Simulation summary

Task: estimate the transition-state theory on rev-vdW-DF2//r2SCAN+rVV10 result for the reaction GeH4(g) + Cl* → GeH3* + HCl(g) (exchange with a surface group; the two bonds swap partners) at a surface Si atom that is rebonded to a step on Cl-covered Si(001)-2×1 with rebonded SB steps (periodic surface cell, 4.73 nm²) (remark: not checked against measurements).
Answer: log10 of the reaction rate per free site in s⁻¹ from the gas at 1 Torr and 400 °C -7.5, log10 of the reaction rate per free site in s⁻¹ from the gas at 1 Torr and 600 °C -4.9, log10 of the reaction rate per free site in s⁻¹ from the gas at 1 Torr and 800 °C -3.3, log10 of the reaction rate per free site in s⁻¹ from the gas at 1 Torr and 1000 °C -2.1 and log10 of the rate constant in s⁻¹ from the adsorbed state at 400 °C 0.6

Task: estimate the PBEsol + a wind-force scattering model result for the jump of one solute Pt atom into a neighboring Mo vacancy in Mo (Im-3m) (2.73 Å jump with fractional vector 0.5, 0.5, 0.5) (remark: the same calculation in r2SCAN missed its lab check; its sign is often wrong in transition metals).
Answer: electron-wind coefficient K = Z*_wind ρ for current along the jump (negative for a push along the electron flow) -165 μΩ·cm

Q: What does r2SCAN+rVV10 give for antipolar Pbca ZrO₂ doped with 12.5 cat.% Si that successively fills adjacent cation planes perpendicular to the b axis of the polar phase (fully relaxed Zr₂₈Si₄O₆₄ supercell) (remark: not checked against measurements)?
A: The calculated bandgap energy (counting any defect levels) is 3.70 eV.

Q: What does RPBE on r2SCAN geometries give for Pt on Ta's site in amorphous TaN (mean over sites) (remark: not checked against measurements; a learned potential made the glass; some hops don't start from their lowest state; some hops end in hardly any well; sites were chosen for an easy hop of the host's atom)?
A: The energy barrier for hopping into an adjacent Ta vacancy is 0.71 eV.

Q: What does r2SCAN+rVV10 give for hydroxylated bixbyite In2O3(111), with 3.4 bridging OH per nm², after replacing 3.4 OH per nm² by F (1.78 nm² cell)?
A: The broken back-bond count per simulation cell is 0.0.

Task: estimate the rev-vdW-DF2 result for Ni(CH3N(CH2)CH2CH2N(CH3)CH3)Cl2 adsorbed on Al/Ni-terminated NiAl(110) (remark: this method missed its lab check; some starts fell apart, so it may be short-lived).
Answer: formation energy (reference states: Ni(s), CH₄(g), NH₃(g), HCl(g), H₂(g)) 3.52 eV

Task: estimate the PBE0-D3(BJ) result for the gas-phase reaction BMe2(O2CH) → BHMe2 + CO2 (remark: not checked against measurements).
Answer: 298 K reaction enthalpy 81.7 kJ mol⁻¹ and reaction entropy at 298 K and 1 bar 172 J/(mol K)

Task: estimate the r2SCAN-D4/SMD//B3LYP-D4 with no outer waters result for the aqueous conversion of [TiO(OH)4]²⁻ (distorted square pyramidal, singlet) to [Ti(OH)6]²⁻ (octahedral, singlet) (balancing H2O in the liquid state) (remark: not checked against measurements).
Answer: ΔG⦵ at 25 °C 15.3 kJ mol⁻¹